When the (11-20) face of trigonal KIrS2 (P-3m1, #164) (7.3 Å film) is calculated with HSE12+SOC, the electron affinity is 2.38 eV.

We ran optPBE-vdW on the (010) surface of InGa3PAs3 (P1) (4.0 Å film) and found that its electron affinity is 3.75 eV.

We ran DFT-HSE06 on the (11-20) face of trigonal CaMg5As4 (P-3m1, #164) (6.4 Å film) and found that its electron affinity is 3.64 eV.

When the (11-20) face of hexagonal LaLuO3 (P63/mmc, #194) (3.8 Å film) is calculated with DFT-r2SCAN, the electron affinity is 1.68 eV.